Simulation summary

r2SCAN+rVV10 shifted to the HSE06 gap run on PuBr2F (space group P6_3/mmc, hexagonal) finished: refractive index in the long-wavelength limit = 1.87, ε_∞ = 3.51, RI at 589 nm = 1.92, optical birefringence (λ → ∞) = 0.028, birefringence Δn at 589 nm = 0.046, Abbe's number = 22
r2SCAN+rVV10 shifted to the HSE06 gap run on Tl4Dy3YS8 (space group R-3m, rhombohedral) finished: refractive index in the long-wavelength limit = 2.58, ε_∞ = 6.64, RI at 589 nm = 2.75, optical birefringence (λ → ∞) = 0.080, birefringence Δn at 589 nm = 0.100, photon energy at which the direct absorption coefficient reaches 1 μm⁻¹ = 3.28 eV